[Ti(NH₃)(H₂O)₅]3+ (solvent: water), octahedral coordination, spin doublet; B3LYP-D4/C-PCM with no outer waters; bond length from Ti to ammonia 2.156 Å; shortest bond length from Ti to water 2.043 Å; longest bond length from Ti to water 2.090 Å